| Compound | Symmetry | Case | Theory | Remark | Result |
|---|---|---|---|---|---|
| hydrogenation of hfac* by NH3* to hfacH* and NH2* on Ir(100) | - | Hhfac: hexafluoroacetylacetone (enol), hfac: hexafluoroacetylacetonate | harmonic transition-state theory on RPBE//rev-vdW-DF2 | - | log10 of the reverse reaction rate per site in s⁻¹ at unit coverages and 300 °C 4.9 |
| non-crystalline In-Zn oxide of metal composition In:Zn = 1:3 | - | O atom (bonded to 1 In and 3 Zn; 3.94 Å from the defect) at an O vacancy (charge 0; the missing O was bonded to 2 In and 1 Zn; nearest metals Zn at 1.2 Å, In at 1.9 Å, In at 2.1 Å, Zn at 3.2 Å and Zn at 3.4 Å) | LAK on r²SCAN geometries | such values missed their lab check; a learned potential made the glass; the sign means little, as η is near 1 | ¹⁷O quadrupolar coupling constant C_Q -2.74 MHz |
| B1-phase AlN with Sr occupying 4.17% and Ti occupying 4.17% of cation sites | - | relaxed lattice parameters and positions (zero stress), one Al44Sr2Ti2N48 SQS, no configurational averaging | LDA | the same calculation in r2SCAN+rVV10 missed its lab check | energy relative to the wurtzite phase 247.3 meV per formula unit |
| α-quartz SiO2 | P3221 | Ga on Si's site next to S on O's site, charge +2, C1 symmetry, local vibrational mode: the only one, mainly a stretch of O-S, in a phonon gap | HSE06 at r²SCAN's lattice | its lab check passed, but had no case like this; may lie within the host's longitudinal optical band | harmonic vibrational wavenumber 937 1/cm |
| ZrO2(001) (monoclinic, hydroxylated, bridging OH at 7.5 nm⁻²) | - | Si atom (in C3H9Si; bonded to 3 C, and to O of the surface) of the adsorbed product of the step O-H* + SiMe3(NMe2) → O-SiMe3* + HNMe2, θ = 0.93 nm⁻² | PBEsol ΔSCF on r²SCAN+rVV10 geometries | its lab check passed, but had no case like this; the product may have lower forms | Si 2p3/2 BE (vs. E_vac of the adsorbate-free surface, one-point calibration to experiment) 105.43 eV |
| gas-phase dissociation Te(NH2)(NHtBu)⁻ → Te(NHtBu) + NH2⁻ | - | - | ωB97M-V//ωB97X-D3(BJ) | not checked against measurements | ΔE_diss(0 K) 1.80 eV |
| an O vacancy near the interface of HfO2/SiO2 on Si0.5Ge0.5(001) strained to Si | - | 0.3 Å into the Si0.5Ge0.5 from interface 1, the upper (001) face of Si0.5Ge0.5 against SiO2, total charge 0, reaction: Si-Si + HF → Si-F + H-Si | r²SCAN | one path at one site in one model; an end point may not be fully relaxed; more than one step, with one saddle converged; not checked against measurements | transition-state energy relative to the isolated neutral site and gas-phase HF 1.28 eV |
| As2Se3 (amorphous) | - | reaction Se-Se + HCl → Se-Cl + H-Se of one molecule with one Se-Se bond, minimum from a search over such bonds | rev-vdW-DF2 on r²SCAN+rVV10 geometries | barely checked against measurements; a learned potential made the glass; probably about 0.2 eV too low, to judge by coupled cluster on molecules | energy of the activated complex relative to the free gas and the bare glass 0.43 eV |
| borophosphosilicate glass with a 3:2:14 molar ratio of boron to phosphorus to silicon (model composition Si28B6P4O75) | - | reaction P-O + H2S → P-SH + H-O of one molecule with one P-O bond, selected P–O bond, r = 1.57 Å, low TS and product energy, P (attacked) bound to 4 O, O (leaving) bound to 1 P and 1 Si at 151° to the bond | rev-vdW-DF2 on r²SCAN+rVV10 geometries | the same calculation in r2SCAN+rVV10 missed its lab check on reaction energies; the glass is a bond-switching model | energy of the product minus that of the free molecule plus the empty glass -0.05 eV |
| rutile GeO2 (P42/mnm) with Cl on 3.12% of the O sites (2.2×10²¹ cm⁻³) | - | periodic array of neutral dopants, at the undoped r2SCAN lattice, no spin-orbit coupling | r²SCAN | the same calculation in HSE06 missed its lab check | band-filling shift of the absorption edge for as many electrons in the rigid bands of the dopant-free host 1.869 eV; m*_opt (undoped host, rigid bands, same electron concentration) 0.557 m_0; unscreened plasmon energy of the undoped host at matched electron density in the rigid-band approximation (RBA) 2.35 eV |
| non-crystalline In-Ga oxide of metal composition In:Ga = 1:2 | - | In atom (bonded to 6 O; to 5 O without the defect; 2.67 Å from the defect) at an O vacancy (charge 0; the missing O was bonded to 2 In and 1 Ga; nearest metals Ga at 1.6 Å, In at 1.7 Å, In at 2.7 Å, In at 2.9 Å and Ga at 3.4 Å) | HSE06 on r²SCAN geometries | such values missed their lab check, which had only other elements; a learned potential made the glass | ¹¹⁵In NQCC (C_Q) -334 MHz |
| adsorbed SiH3CH3 on the silicon-terminated (111) surface of C54-phase TiSi2 already bearing 10.3 chlorine adatoms per square nanometer | - | cell cross-section 1.36 nm^2 | RPBE//rev-vdW-DF2 | the same calculation in rev-vdW-DF2 missed its lab check on clean surfaces; the surface itself rearranges; the layer rearranges into a lower form than its reference; may include a further rebuilding of the surface | Ead (negative = bound) 0.16 eV |